Computed values

Q: What does ωB97X-D3(BJ) give for the gas-phase oxidative-addition pathway from RuCl4 + HCl to RuHCl5 (remark: spin-contaminated; a species has a lower, rearranged form)?
A: The net atomic charge of Ru in the product from Hirshfeld population analysis is 0.52 e.

Q: What does ωB97X-D3(BJ) give for the gas-phase oxidative addition Ru(C2H5)Cp(CO) + HBr → RuH(C2H5)CpBr(CO) (remark: a species has a lower, rearranged form)?
A: The net atomic charge of Ru in the product from Hirshfeld population analysis is 0.36 e.

Task: estimate the ωB97X-D3(BJ) result for the gas-phase oxidative-addition pathway from Ru(CO)3 + HBr to RuHBr(CO)3.
Answer: net atomic charge of Ru in the product from Hirshfeld population analysis 0.25 e

Q: What does ωB97X-D3(BJ) give for the gas-phase reaction Ru(cymene) + Si(OH)3(Si(OH)3) → Ru(Si(OH)3)2(cymene) (second reactant: a molecular model of an oxygen vacancy, which is an Si-Si bond; surface modeled: silica; cymene: p-cymene) (remark: the new group bends back onto the metal, which a surface may not allow)?
A: The net atomic charge of Ru in the product from Hirshfeld population analysis is 0.17 e.